Formula	Symmetry	Case	Method	Remark	Result
BAs	F-43m	uniaxial tension along [111] superimposed on a constant hydrostatic pressure of 4 GPa, other stress components relaxed, stress and strain relative to the hydrostatic state	r²SCAN	-	transverse strain (along [1-10], at 1% tensile strain) -0.1 %; transverse strain (along [1-10], at 2.5% tensile strain) -0.3 %; transverse strain (along [1-10], at 5% tensile strain) -0.4 %; transverse strain (along [1-10], at 7.5% tensile strain) -0.6 %; transverse strain (along [1-10], at 10% tensile strain) -0.7 %; transverse strain (along [1-10], at 12.5% tensile strain) -0.8 %
amorphous ternary oxide containing indium and zinc in a mole ratio of 1 to 5	-	O atom (neighbours Zn at 1.95 Å (which has 4 O), Zn at 1.96 Å (4 O), Zn at 2.15 Å (4 O), In at 2.18 Å (6 O); 2.9 Å from the defect) at an O vacancy holding one H (charge +1; as H on metal; the missing O was bonded to 2 In and 2 Zn; nearest metals Zn at 2.0 Å, Zn at 2.0 Å, In at 2.2 Å, In at 2.9 Å and Zn at 3.2 Å)	LAK on r2SCAN geometries	such values missed their lab check; a learned potential made the glass; the sign means little, as η is near 1	quadrupole coupling C_Q of ¹⁷O 1.46 MHz; field-gradient asymmetry η 0.93
In-Ga-Zn oxide (amorphous, 3:1:1 metal atomic ratio)	-	O atom (bonded to 2 In and 1 Ga; 3.19 Å from the defect) at an O vacancy holding one H (charge +1; as H on metal; the missing O was bonded to 3 In and 1 Zn; nearest metals In at 2.1 Å, In at 2.2 Å, Zn at 2.6 Å, In at 2.7 Å and Zn at 2.9 Å)	r²SCAN	not checked against measurements; a learned potential made the glass; without the cell's charged background, about 0.2 eV higher per unit of positive charge; with the core hole its sign may differ	initial-state O 1s binding-energy shift (relative to its element's mean in the defect-free film) -0.07 eV; initial-state O 1s binding-energy shift (relative to the same atom without the defect) -0.04 eV
one H atom on free-standing graphene with one N_4V_2 centre (a divacancy whose 4 rim atoms are N)	-	at its landing spot on the sheet	r2SCAN+rVV10	-	distance from the sheet's mid-plane 0.00 Å; Bader charge of H 0.59 e; magnetic moment in the PAW sphere of H 0.00 μB; shortest distance from the guest H to the sheet's N 1.05 Å; largest displacement of an atom of the sheet 0.16 Å; net spin moment 1 μB
In-Ga-Zn oxide (amorphous, 2:1:2 metal atomic ratio)	-	Ga atom (bonded to 4 O at 1.81 to 1.92 Å), quenched sample no. 5, free of defects	HSE06 on r2SCAN geometries	such values missed their lab check; a learned potential made the glass; the sign means little, as η is near 1	quadrupole coupling C_Q of ⁷¹Ga 20.0 MHz
HfN	Fm-3m	interstitial In atom	r²SCAN	not checked against measurements; it pushes an atom of N off its site	solution energy (against bulk In) 13.03 eV
Nb4N3	I4/mmm	vacancy-mediated Os diffusion, substitutional on the Nb site, paired with V_Nb	optB86b-vdW on r2SCAN geometries	not checked against measurements	solute-vacancy binding energy (positive if they attract) 0.22 eV
pristine Ir(111)	-	C atom (bonded to H and 2 C, and to Ir of the surface; one of 3 alike) of intact adsorbed HfCp(NMe2)3, areal coverage of 0.98 per square nanometer	RPBE ΔSCF on r2SCAN+rVV10 geometries	not checked against measurements; partly dissociated, with a bond stretched by over 18%	core-level C 1s binding-energy shift (relative to C bonded to H, 2 C and Hf in gaseous HfCp(NMe2)3, after adding the adsorbate-free surface's work function) -0.77 eV
gaseous InH(NMe2)2	-	name: bis(dimethylamido)hydridoindium	binary-encounter-Bethe (BEB) theory on G0W0 levels//ωB97X-D3(BJ)	not checked against measurements	electron energy at the peak of the ionization cross section 74 eV
GeSe2 glass	-	reaction Ge-Se + HCl → Ge-Cl + H-Se of one molecule with one Ge-Se bond, for the bond with the lowest-lying transition state identified	r2SCAN on r2SCAN+rVV10 geometries	barely checked against measurements; a learned potential made the glass; probably about 0.2 eV too low, to judge by coupled cluster on molecules	activation barrier (from the molecule's lowest state beside the bond) 0.70 eV
a shorted capacitor of polar (Pca21) Hf0.5Zr0.5O2 (001) between Ti-ended TiN(111) electrodes	-	8 cation planes thick, ordered alloy, rock-salt TiN strained to fit the film, single domain, polarization counted from cubic fluorite, with Ga in place of all the outermost cations and 1/2 O removed for each outermost cation at its top interface, at the top electrode	r2SCAN+rVV10	this method missed its lab check; an interface reacted; includes any change in the interface's bonding	change in the electron barrier on polarization switching (pointing away from the electrode minus toward it) 0.55 eV; effective screening length 0.053 Å
polar Pca2₁ orthorhombic ZrO2	-	(011)-oriented film under -1% epitaxial (biaxial) strain, coherent polarization switching through the tetragonal phase	r2SCAN+rVV10	-	mean travel of the anions relative to the cations 0.590 Å; effective charge of an anion over its travel -1.98 e